compound; case; theory; bond length d_H–Si to the substrate before the impulse [Å]; q(H) of the kicked atom (Bader partitioning, before recoil) [e]
H-covered Si(111) (one H on each first-layer Si) after incorporating 3.5 HF units per nm² of surface; recoil ejection of H from the surface, hydrogen at the very top of the slab, attached through 1 H–Si bond, recoiling perpendicularly outward, 0 K, 1.15 nm² cell; r²SCAN; 1.48; -0.62